First-principles data

r²SCAN+rVV10 run on amorphous Si3N4 surface with 4.3 NH2 nm⁻² and 4.3 NH nm⁻², reaction N-H* + MoCl5 → N-MoCl4* + HCl at a full inhibitor layer of CF3COOH (bound by CF3COOH + NH2* → C2O2F3* + NH3; 3.4 per nm²), supercell area of 1.16 nm² (remark: one patch of a glass that a learned potential made; the slab has a lower form) finished: reacting Mo-N distance at the transition state = 2.07 Å, reacting N-H distance at the transition state = 1.54 Å, reacting Mo-Cl distance at the transition state = 2.91 Å, reacting H-Cl distance at the transition state = 1.41 Å